DFT results

r²SCAN gives Si at the Ga position in Hf4GaC2Se (P-6m2, no. 187) (site fraction 1/4) a DOS within ~0.4 eV of EF of 0.243 states/eV per atom.

GGA-PBEsol gives MoPd9Ag2 (P4/mmm, no. 123) a DOS within ~0.4 eV of EF of 1.000 states/eV per atom.

LDA predicts that Sn substituting for Al in CaNbIr2Al (I-4m2) (1 in 5) has a DOS within ~0.4 eV of EF of 0.749 states/eV per atom.

r²SCAN predicts that Cd6SSe5 (Cmmm, no. 65) (remark: doubtful: the average over energy may be far from the value at the Fermi level itself, and can even change the other way) has a DOS within ~0.4 eV of EF of 0.217 states/eV per atom.

GGA-PBEsol gives PuRh3 (R-3m) (remark: doubtful: a missing or small moment may come from starting with too little spin, or none) a DOS within ~0.4 eV of EF of 3.475 states/eV per atom.

TM gives MgTiCu4In2 (P4/mmm, no. 123) a DOS within ~0.4 eV of EF of 0.356 states/eV per atom.

HSE06 predicts that NbCrTe5 (P2_1/m, no. 11) has a DOS within ~0.4 eV of EF of 0.173 states/eV per atom, a degree of spin polarisation around EF of 16.15 % and a maximum local spin moment of 3.271 Bohr magnetons.

GGA-PBEsol gives Bi at the Sn position in Pd5Sn2 (C2/c, no. 15) (site fraction 1/8) a DOS within ~0.4 eV of EF of 0.413 states/eV per atom.

GGA-PBEsol gives N at the O position in dilithium cuprate (C2/m, no. 12) (site fraction 1/12) (remark: doubtful: the moment doesn't fit the electron count, so bands are partly filled on this k-mesh) a DOS within ~0.4 eV of EF of 0.222 states/eV per atom, a degree of spin polarisation around EF of -19.15 %, a total spin magnetic moment of the cell of 3.101 Bohr magnetons and a maximum local spin moment of 0.557 Bohr magnetons.

LDA predicts that a neutral Mg-on-Pd antisite defect in MgZrPdCu (F-43m, no. 216) (32-atom supercell) has a DOS within ~0.4 eV of EF of 0.641 states/eV per atom.

TM predicts that Br at the Se position (6-fold site) in Sb10Se3 (R-3m, no. 166) (site fraction 1/12) has a DOS within ~0.4 eV of EF of 0.210 states/eV per atom.

GGA-PBEsol gives a neutral Ge-site vacancy (10-fold site) in ZrNi3Ge2Si2 (Pm, no. 6) (32-atom supercell) a DOS within ~0.4 eV of EF of 0.429 states/eV per atom.

r²SCAN+SOC predicts that TiAuIn2 (P4/mmm, no. 123) has a DOS within ~0.4 eV of EF of 0.525 states/eV per atom.

r²SCAN+D3(BJ) gives Ti at the Hf position (site 1 of 2) in Hf2ZrVSe8 (P2/m, no. 10) (site fraction 1/4) a DOS within ~0.4 eV of EF of 0.226 states/eV per atom, a degree of spin polarisation around EF of 58.84 %, a total spin magnetic moment of the cell of 2.109 Bohr magnetons and a maximum local spin moment of 1.454 Bohr magnetons.

MS-B86bl gives Li at the Mg position (next to 1 Cu, 9 Mg and 2 Y) in Mg11YCu (C2/m, no. 12) (x_Li = 2.27%) (remark: doubtful) a DOS within ~0.4 eV of EF of 0.488 states/eV per atom.

r²SCAN predicts that TbZn3 (Pnma, no. 62) has a DOS within ~0.4 eV of EF of 0.604 states/eV per atom, a degree of spin polarisation around EF of -38.81 % and a maximum local spin moment of 5.933 Bohr magnetons.

HSE06 gives Zn at the Sn position (site 4 of 4) in Pd3Au4AgSn8 (P-3m1, no. 164) (site fraction 1/24) a DOS within ~0.4 eV of EF of 0.307 states/eV per atom.

r²SCAN predicts that a neutral K-on-La antisite defect in KLaFe2O6 (P4/mmm, no. 123) (40-atom supercell) has a DOS within ~0.4 eV of EF of 0.194 states/eV per atom, a degree of spin polarisation around EF of 5.64 % and a maximum local spin moment of 3.175 Bohr magnetons.

GGA-PBEsol gives ordered Hf0.5Ti0.5WAs2 (Cm, no. 8) a DOS within ~0.4 eV of EF of 0.419 states/eV per atom and an enthalpy of mixing ΔH_mix from the Pmc21 end members TiWAs2 and HfWAs2 of 9.790 meV atom⁻¹.

LAK gives AgPb4 (Ccce, no. 68) a DOS within ~0.4 eV of EF of 0.456 states/eV per atom.

HSE12s gives a neutral C interstitial in ScZr4Se8 (R-3m) (26-atom cell) a DOS within ~0.4 eV of EF of 0.246 states/eV per atom.

r²SCAN+SOC predicts that Hf15TiZn4Ge4C8 (P3m1) has a DOS within ~0.4 eV of EF of 0.393 states/eV per atom.

SG4 gives Cd substituting for Pd in PdAuAgIn (I-4m2) (12.5% Cd) a DOS within ~0.4 eV of EF of 0.349 states/eV per atom.

HSE06 predicts that Sn substituting for Al in hcp Al (P63/mmc) (1 in 48) has a DOS within ~0.4 eV of EF of 0.400 states/eV per atom.